Computed values

compound	system	method	length of the shortest silicon–silicon bond [Å]	longest Si-Si bond distance [Å]
Si(111) slab with every first-layer Si singly terminated by Cl	surface Si atom (bonded to 4 Si; 2.8 Å below the surface's top heavy atom; one of 9 alike)	r2SCAN+rVV10	2.35	2.36